Calculated properties

| formula | space group | case | functional | remark | result | observed |
|---|---|---|---|---|---|---|
| TiPbLi2O4 | I-4m2, #119 | - | PBE | - | hole mass (harmonic mean over directions) 0.713 m_e | - |
| Ti2SiC | P-6m2, #187 | - | LDA | - | density of states within about 0.2 eV of the Fermi level 0.368 states/eV per atom; mean Fermi velocity 4.104 10⁵ m/s | - |
| SnCaO2 | - | two-dimensional (2D) nanosheet, biaxial strain ε∥ = -1.6% | PBE | - | mean distance to the nearest neighbour 2.154 Å; height between the outermost atoms 2.015 Å; shortest distance from Sn to its first shell of neighbours 2.112 Å; longest distance from Sn to its first shell of neighbours 2.308 Å | - |
| Sn4S3Te5 | Pm | - | r2SCAN+D3(BJ) | - | volume 28.9 Å³ per atom | - |
| HgCd5Se6 | Cm, #8 | uniaxial strain ∥ [100]: +1.2% | PBEsol | - | lattice constant a 16.13 Å; lattice constant b 4.303 Å; lattice constant c 10.21 Å; density 6.010 g/cm³; mean distance to the nearest neighbour 2.640 Å; shortest distance from Se to its first shell of neighbours 2.637 Å | - |
| SrPbZrTiO6 | Pmm2 | +1.5% uniaxial strain along [001] | PBE | - | calculated smallest direct gap 2.788 eV | - |
| ScInN2 | R-3m | - | LDA | doubtful: it includes the strain energy of another functional's geometry | energy of formation -1.12 eV per atom | - |
| Co2NiCu2 | Imm2 | - | EAM (force field) | - | volume 11.3 Å³ per atom | - |
| Na2In2O3Se | Imm2 | - | PBE+D3(BJ) | - | energy of formation -1.31 eV per atom | - |
| Cd2SSe | P-4m2, #115 | applied [100]–[001] shear of +2.4% | MACE-MPA-0 (machine-learned potential) | without LO-TO splitting | top optical phonon 227 cm⁻¹ | - |
| TiSiN2O | Cc | at 4 GPa | vdW-DF-C09 | - | volume 12.8 Å³ per atom | - |
| sphalerite-type CdTe | - | - | HSE06@PBE | - | calculated smallest direct gap 1.442 eV | band gap 1.45 eV (bulk) |
| PbMg3S4 | R3m | - | PBE | - | lattice constant a 4.087 Å; lattice constant c 42.76 Å; density 3.288 g/cm³; mean distance to the nearest neighbour 2.514 Å; shortest distance from Pb to its first shell of neighbours 2.772 Å; longest distance from Pb to its first shell of neighbours 3.073 Å | - |
| NbNiLiO4 | P4322, #95 | - | PBE+U | - | lattice constant a 6.050 Å; lattice constant c 8.593 Å | - |
| WTiGe2Si2 | C2, #5 | - | SevenNet-l3i5 (machine-learned potential) | without LO-TO splitting | top optical phonon 380 cm⁻¹ | - |
| NbTa3O10 | Cm, #8 | biaxially strained by +0.75% in the (100) plane | PBEsol | doubtful | mean electron mass 0.44 electron masses | - |